CsKO(001) (C2/m), thickness t = 20.3 Å by r²SCAN => surface formation energy 0.2 J/m^2
AsAuTe (P-1), Ar_i[0] defect, 30 atoms per supercell by BEEF-vdW => density of states within about 0.4 eV of the Fermi energy 0.349 states/eV per atom
Cl2Sn (C2/m), two-dimensional structure, 2 monolayers by r²SCAN+rVV10 => reciprocal of the direction-averaged inverse hole effective mass 1.716 m_e
Ag3FrS2 (P-3m1) by HLE17 => photon energy at which the absorption coefficient reaches 10 μm⁻¹ 4.105 eV, optical reflectivity at a wavelength of 589 nm 11.33 %, index of refraction at 589 nm 2.015, k at 589 nm 0.000, index of refraction at 193 nm 1.137, k at 193 nm 0.976